With HSE06 hybrid DFT, we obtain for Pd$_3$Au$_3$Cu$_2$ (Immm, No. 71) an average DOS within approximately ±0.2 eV of the Fermi level of 0.178 states/eV per atom.